{"compound": "K2Pt4S5Se", "space_group": "Cm", "method": "PET-OMat-S (machine-learned potential)", "remark": "without LO-TO splitting", "highest zone-center phonon [cm⁻¹]": 339}
{"compound": "AuPt3Sn8", "space_group": "R-3", "system": "at 1.5 GPa", "method": "r2SCAN meta-GGA", "volume [Å³ per atom]": 23.5}
{"compound": "Cu3Ga4PdY2", "space_group": "P-4m2", "method": "PET-OMat-S (machine-learned potential)", "volume [Å³ per atom]": 17.5}
{"compound": "BiS2Sb3Se2Te2", "space_group": "Pm", "system": "-2.4% uniaxial strain along [100]", "method": "HSE06+D3", "longest distance from Se to its first shell of neighbours [Å]": 3.048, "mean transverse strain [%]": 0.753}
{"compound": "Al5Co2Ti", "space_group": "P2/m", "method": "DFT (PBEsol)", "volume [Å³ per atom]": 13.6}
{"compound": "Cu2S2Se2TiZn", "space_group": "Fmm2", "method": "DFT-LDA", "hole mass (harmonic mean over directions) [m_e]": 0.785}
{"compound": "FeMnPtTi", "space_group": "Pmmm", "system": "+2.4% uniaxial strain along [001]", "method": "DFT-LDA", "density of states within about 0.2 eV of the Fermi level [states/eV per atom]": 0.858, "mean Fermi velocity [10⁵ m/s]": 2.656, "spin polarisation near the Fermi level [%]": -5.56, "largest spin moment on one atom [μB]": 2.808}
{"compound": "Ta2N", "space_group": "P-31m", "system": "-1.5% biaxial strain in the (0001) plane", "method": "PET-OMat-S (machine-learned potential)", "energy relative to the unstrained cell [meV/atom]": 8.289, "mean in-plane stress, positive in tension [GPa]": -6.705}